DFT results

Cl_Ni substitution at the CSL Σ5 (310)[001] symmetric tilt boundary in CaF2-structured NiSi2, 1 solute atom per 0.92 nm² by GGA-PBEsol (remark: not checked against measurements; the solute relaxes over 1 Å off that site) → segregation energy at the most stable site, relative to a substitutional site in bulk NiSi2 (negative = favorable segregation) -2.98 eV
S substituting for Ni at the coincidence interface of Si-terminated NiSi2(111) with Ti-terminated TiN(111), one solute atom per 0.88 nm², matched at 7:12 surface cells, rotated by 10.9°, TiN strained by -2.8% and -2.8% by GGA-PBEsol (remark: not checked against measurements; an idealized interface, with no sites tried inside the TiN; the solute relaxes over 1 Å off that site) → segregation energy at the most stable site, relative to a substitutional site in bulk NiSi2 (negative = favorable segregation) -2.55 eV
Ni substituting for Si at the metastable form of the coincidence interface of Si-terminated NiSi2(111) with O-terminated α-quartz SiO2(0001), interface area per antisite atom 0.88 nm², commensurate at 7:4 surface cells, 19.1° twist, SiO2 strains 2.4% / 2.4% by RPBE (remark: not checked against measurements; an idealized interface, with no sites tried inside the SiO2; the partner has distorted; the clean interface may be only metastable) → segregation energy at the most stable site, relative to a substitutional site in bulk NiSi2 (negative = favorable segregation) 0.67 eV